Calculated properties

[r2SCAN+rVV10] TiN(111), with a full layer of O in the places of the next N, and H on one O in three, tricarbonyl(2,3-dimethylbutadiene)ruthenium adsorbed, 0.93 nm² cell: dipole moment change per cell upon adsorption (positive end outward = positive) = -0.39 e Å, change in work function upon adsorption = 0.77 eV, ΔE_ZPE of adsorption = 0.02 eV
[r2SCAN+rVV10] disordered RuO2 layer on Ru(0001), with 3.8 OH per nm² (a model of ruthenium's native oxide), H2O adsorbed on a full inhibitor layer of aniline (bound by aniline + OH* → C6H6N* + H2O; 3.8 per nm²), supercell area of 1.57 nm² (remark: its electronic state is in doubt; one patch of a glass that a learned potential made): dipole moment change per cell upon adsorption (positive end outward = positive) = -0.06 e Å, change in work function upon adsorption = 0.06 eV, ΔE_ZPE of adsorption = 0.11 eV, harmonic adsorption entropy at 250 °C and 1 bar = -164 J/(mol K)
[r2SCAN+rVV10] bare Pt(111), H2O adsorbed on a full inhibitor layer of butanal (bound by butanal → C4H7O* + ½ H2; 5.4 per nm²), 1.67 nm² cell: dipole moment change per cell upon adsorption (positive end outward = positive) = -0.09 e Å, change in work function upon adsorption = 0.11 eV, ΔE_ZPE of adsorption = 0.10 eV, harmonic adsorption entropy at 250 °C and 1 bar = -143 J/(mol K)
[r2SCAN+rVV10] Al2O3 (amorphous, bare surface), tricarbonyl(2,3-dimethylbutadiene)ruthenium adsorbed, supercell area of 1.11 nm² (remark: one patch of a glass that a learned potential made): dipole moment change per cell upon adsorption (positive end outward = positive) = 0.76 e Å, ΔE_ZPE of adsorption = 0.04 eV, harmonic adsorption entropy at 250 °C and 1 bar = -219 J/(mol K)
[r2SCAN+rVV10] wurtzite CoO(0001) with 5.7 bridging OH per nm² (a model of cobalt's native oxide), carrying the product of Ru(EtCp)2 → C14H17Ru* + H* (by C-H scission, and then H2O leaves to the gas, taking the surface's OH with it), H2 adsorbed, supercell area of 1.40 nm² (remark: the precursor's own reaction is doubtful): dipole moment change per cell upon adsorption (positive end outward = positive) = 0.00 e Å, ΔE_ZPE of adsorption = 0.05 eV, harmonic adsorption entropy at 250 °C and 1 bar = -70 J/(mol K)
[r2SCAN+rVV10] OH-terminated amorphous HfO2 (6.7 OH nm⁻²), 1-octanethiol adsorbed, supercell area of 2.39 nm² (remark: one patch of a glass that a learned potential made): dipole moment change per cell upon adsorption (positive end outward = positive) = 0.22 e Å, ΔE_ZPE of adsorption = 0.05 eV, harmonic adsorption entropy at 250 °C and 1 bar = -219 J/(mol K)
[r2SCAN+rVV10] amorphous MoO3 with 4.1 OH per nm² (a model of molybdenum's native oxide), carrying the product of O-H* + Ru(EtCp)2 → O-Ru(EtCp)* + EtCpH, H2 adsorbed, supercell area of 1.46 nm² (remark: one patch of a glass that a learned potential made; the reference surface relaxed to a lower form): dipole moment change per cell upon adsorption (positive end outward = positive) = 0.00 e Å, ΔE_ZPE of adsorption = 0.05 eV, harmonic adsorption entropy at 250 °C and 1 bar = -69 J/(mol K)
[r2SCAN+rVV10] amorphous Si3N4 with 4.3 NH2 and 4.3 NH per nm², carrying the product of N-H* + MoO2(acac)2 → N-MoO2(acac)* + Hacac, H2 adsorbed, supercell area of 2.33 nm² (remark: one patch of a glass that a learned potential made; the precursor's own reaction is doubtful; the reference surface relaxed to a lower form; the slab has a lower form): dipole moment change per cell upon adsorption (positive end outward = positive) = -0.02 e Å, ΔE_ZPE of adsorption = 0.05 eV, harmonic adsorption entropy at 250 °C and 1 bar = -65 J/(mol K)
[r2SCAN+rVV10] bare TaN(100), cubic phase, distorted, H2 adsorbed on a full inhibitor layer of acetic acid (bound by AcOH → C2H3O2* + ½ H2; 5.2 per nm²), supercell area of 1.54 nm² (remark: the ideal slab's distortion is peculiar to this cell): dipole moment change per cell upon adsorption (positive end outward = positive) = -0.02 e Å, change in work function upon adsorption = 0.03 eV, ΔE_ZPE of adsorption = 0.08 eV, harmonic adsorption entropy at 250 °C and 1 bar = -90 J/(mol K)
[r2SCAN+rVV10] bare Ru(0001), bis(hexafluoroacetylacetonato)copper adsorbed, 1.57 nm² cell (remark: crowded by its periodic images; the adsorbed molecule has a nearly broken bond): dipole moment change per cell upon adsorption (positive end outward = positive) = -0.11 e Å, change in work function upon adsorption = 0.08 eV, ΔE_ZPE of adsorption = -0.15 eV, harmonic adsorption entropy at 250 °C and 1 bar = -266 J/(mol K)
[r2SCAN+rVV10] bare W2N(001) (tetragonal, β-Mo2N-type), HfCl4 adsorbed, supercell area of 1.46 nm² (remark: the slab has a lower form): dipole moment change per cell upon adsorption (positive end outward = positive) = 0.00 e Å, change in work function upon adsorption = -0.01 eV, ΔE_ZPE of adsorption = 0.04 eV, harmonic adsorption entropy at 250 °C and 1 bar = -207 J/(mol K)
[r2SCAN+rVV10] clean Cu(100), Mo(CO)6 adsorbed, supercell area of 1.01 nm²: dipole moment change per cell upon adsorption (positive end outward = positive) = 0.17 e Å, change in work function upon adsorption = -0.31 eV, ΔE_ZPE of adsorption = 0.00 eV
[r2SCAN+rVV10] cobalt (0001) with 100% of its fcc hollows filled by adsorbed H, MoCl5 adsorbed, supercell area of 0.84 nm² (remark: a structure isn't fully relaxed; the adsorbed molecule has a nearly broken bond): dipole moment change per cell upon adsorption (positive end outward = positive) = -0.56 e Å, change in work function upon adsorption = 1.20 eV, ΔE_ZPE of adsorption = -0.01 eV, harmonic adsorption entropy at 250 °C and 1 bar = -173 J/(mol K)
[r2SCAN+rVV10] α-cristobalite SiO2(101) slab terminated with NH2 at 4.9 groups/nm², tetrakis(ethylmethylamido)hafnium adsorbed, supercell area of 1.63 nm² (remark: the slab has a lower form; the surface is metastable, as it has a lower form): dipole moment change per cell upon adsorption (positive end outward = positive) = -0.62 e Å, ΔE_ZPE of adsorption = 0.07 eV, harmonic adsorption entropy at 250 °C and 1 bar = -259 J/(mol K)
[r2SCAN+rVV10] Si(100)-(2×1) with one Si–NH2 and one Si–H per dimer and all Si–NH2 sites along the same edge of the row, tricarbonyl(trimethylenemethane)ruthenium adsorbed, supercell area of 1.18 nm²: dipole moment change per cell upon adsorption (positive end outward = positive) = 0.00 e Å, ΔE_ZPE of adsorption = 0.02 eV, harmonic adsorption entropy at 250 °C and 1 bar = -173 J/(mol K)
[r2SCAN+rVV10] clean Mo(110), H2 adsorbed on a full inhibitor layer of C6H6 (bound by C6H6 → C6H5* + ½ H2; 2.6 per nm²), supercell area of 1.54 nm²: dipole moment change per cell upon adsorption (positive end outward = positive) = 0.00 e Å, change in work function upon adsorption = 0.00 eV, ΔE_ZPE of adsorption = 0.06 eV, harmonic adsorption entropy at 250 °C and 1 bar = -80 J/(mol K)